Task: estimate the r²SCAN result for TiO(SO4)·H2O (No. 19).
Answer: D_calc 2.73 g/cm³, energy relative to competing phases -9 meV per atom and crystal binding energy relative to isolated atoms 4.82 eV per atom
As measured, it has a density of 2.71 g/cm³ (orthorhombic).

Q: What does r²SCAN give for SrSiN2 (P21/c)?
A: The D_calc is 4.33 g/cm³, the energy relative to competing phases is -90 meV per atom and the crystal binding energy relative to isolated atoms is 5.40 eV per atom.

Task: estimate the r²SCAN result for pyrochlore Tl2Ge2O7.
Answer: elastic shear modulus 72 GPa and Young's modulus of elasticity 194 GPa

Q: What does r²SCAN give for KNaLa2O4 (No. 51)?
A: The D_calc is 4.73 g/cm³, the energy relative to competing phases is 64 meV per atom and the crystal binding energy relative to isolated atoms is 5.46 eV per atom.